Task: estimate the MACE-MPA-0 (machine-learned potential) result for cubic GdNiSb.
Answer: lowest optical phonon at the zone centre (negative if imaginary) 145.8 cm⁻¹

Q: What does PBEsol give for rhombohedral Cs₂Cd₂I₃Br₃ (R-3m, rhombohedral)?
A: The bulk modulus is 26 GPa.

When unstrained GaS (β, P63/mmc) is measured, the highest zone-centre phonon is 359.9 cm⁻¹ (298 K, A1g mode, Raman).
Task: estimate the vdW-DF-C09 result for β-GaS (P6₃/mmc, hexagonal) (ε_biax = +2% in the (0001) plane) (remark: without LO-TO splitting).
Answer: highest zone-center phonon 351 cm⁻¹

Task: estimate the AM05 result for rhombohedral PbLaTi₂O₆ (R32, rhombohedral) (fixed PbLaFe₂O₆ cell).
Answer: density of states within about 0.2 eV of the Fermi level 0.250 states/eV per atom

Q: What does PBEsol give for CuSn (P6/mmm) (+1.2% biaxial strain in the (0001) plane)?
A: The density of states within about 0.2 eV of the Fermi level is 0.396 states/eV per atom, the energy relative to the unstrained cell is 1.929 meV/atom and the mean in-plane stress, positive in tension is 1.071 GPa.

Q: What does vdW-DF give for cubic RuNi₂Pb (Fm-3m, cubic)?
A: The density of states within about 0.2 eV of the Fermi level is 1.590 states/eV per atom and the mean Fermi velocity is 1.509 10⁵ m/s.

As measured, unstrained GaN (P63mc) has a band gap of 3.39 eV (bulk).
Task: estimate the vdW-DF-cx result for hexagonal GaN (uniaxial strain ε = +0.5% along [11-20]).
Answer: theoretical band gap 1.8 eV

In the lab, LiNO3 (R-3c) shows a formation enthalpy of -115.35 kcal/mol (298 K).
Q: What does PBE give for rhombohedral LiNO₃ (R-3c, rhombohedral)?
A: The formation energy is -1.0 eV per atom.

Q: What does PBE+D3(BJ) give for monoclinic MoSTe (Cm, monoclinic) (uniaxial strain ε = +1.5% along [001])?
A: The theoretical band gap is 0.6 eV.

Q: What does r2SCAN give for rhombohedral Y₂CdP₂Br₂ (R3m, rhombohedral)?
A: The theoretical smallest direct gap is 0.836 eV.

Task: estimate the PBE+D3(BJ)+U result for rhombohedral Mg₃Zn₂O₅ (R-3m, rhombohedral) (remark: doubtful).
Answer: hole mass (harmonic mean over directions) 1.277 m_e

Q: What does r2SCAN give for orthorhombic Li₂HOI (Pnma, orthorhombic) (remark: without LO-TO splitting)?
A: The highest zone-center phonon is 3692 cm⁻¹.